{"formula": "AsIr2O8P", "sg": "Imm2", "xc": "r2SCAN+rVV10", "remark": "doubtful: it includes the strain energy of another functional's geometry", "energy of mixing ΔE_mix (reference states: IrAsO4 and IrPO4, both in space group I41md) [meV/atom]": 8.470}